Calculated properties

crystal & symmetry & case & functional & remark & result \\
\hline
a single Cr adatom at a B step (with a triangular microfacet) of Rh(111) & - & - & transition-state theory on r2SCAN+rVV10 with PBEsol's prefactor & this method missed its lab check on barriers; the slab's magnetism may be an artefact; only a scale, as the barrier is under 3 kT & on-terrace surface-diffusion hopping rate per path at 250 °C 2e+11 s⁻¹; on-terrace surface-diffusion hopping rate per path at 400 °C 3.5e+11 s⁻¹ \\
an O vacancy near the interface of amorphous HfO2 on amorphous SiO2 (model 2) & - & 5.4 Å into the amorphous HfO2 from interface 1, total charge 0, reaction: among the atoms of the O vacancy + H2, a step that breaks Hf-H, Hf-H, Hf-H and Hf-O and forms Hf-H, Hf-H, Hf-O, Hf-H and Hf-O & HSE06 & one path at one site in one model; not checked against measurements & E$_{FS}$ − E$_{IS}$ 0.03 eV \\
TiSi$_2$ & Cmcm & gold diffusion by exchange with a vacancy, on Si's site, paired with a vacancy of Si, axes a < c < b, rich limits set by the pure elements or spontaneous vacancies, ignoring other compounds & RPBE on r2SCAN geometries & the same calculation in r2SCAN missed its lab check; diffusion in real samples may be far faster & activation energy of diffusion with equilibrium vacancies, Ti-rich 1.08 eV; activation energy of diffusion with equilibrium vacancies, Si-rich 1.77 eV \\
dehydrated amorphous SiO$_2$ with strained, exposed Si sites and 1.4 free OH/nm² & - & surface Si atom (bonded to 4 O, and to N of the adsorbate; 1.0 Å below the adsorbate-free surface's top heavy atom) beside intact adsorbed Sn(NMe2)4, coverage 0.69 per nm² & PBEsol ΔSCF on r2SCAN+rVV10 geometries & its lab check passed, but had no case like this; one small patch, and a learned potential made the glass; the surface is metastable, as it has a lower form & Si 2p3/2 binding energy (referenced to the vacuum level of the adsorbate-free surface, calibrated to one measured line) 108.33 eV; E$_B$(Si 2p3/2) − E$_B$(substrate Si 2p3/2) -0.24 eV \\
bare GaN(10$\bar{1}$0) slab & - & etch step F2(g) → 2 F (each on 1 Ga) (F2 breaking its F-F bond), 0.99 nm² cell & RPBE//r2SCAN+rVV10 & not checked against measurements & energy change on forming the product from the separated reactants -4.85 eV \\
(001) surface of SnF$_4$ & - & reaction Sn(OH)4* → Sn vacancy + Sn(OH)4(g) at a top Sn atom (originally bonded to 6 F), 1.65 nm² cell & ωB97M-V//r2SCAN+rVV10 & not checked against measurements; a state is an ion pair, not a neutral adsorbed molecule & etch product desorption energy 5.52 eV \\
amorphous oxide with a metal composition of In:Ga:Zn = 3:1:1 & - & In atom (with a share of the trapped electrons; neighbours O at 2.15, 2.18, 2.24 and 2.26 Å; nearest metal Zn at 2.68 Å; 3.42 Å from the defect) at interstitial H (charge -1; as a hydroxyl; nearest metals In at 2.3 Å, Zn at 2.3 Å, Zn at 2.6 Å, In at 2.7 Å and In at 2.8 Å) & HSE06 on r2SCAN geometries & such values missed their lab check, which had only other elements; a learned potential made the glass; it may ionize in a larger cell; metals trap two of the electrons, and in HSE06 such forms are almost never as stable as charge +1 & ¹¹⁵In quadrupolar coupling constant C_Q 170 MHz; electric field gradient asymmetry parameter 0.56 \\
NbSi$_2$ & P6$_2$22 & free-standing [10$\bar{1}$0] NW (diameter 0.97 nm), 42 atoms per repeat, as Nb14Si28 & r2SCAN & this method missed its lab check on elements' work functions & electron work function 4.20 eV \\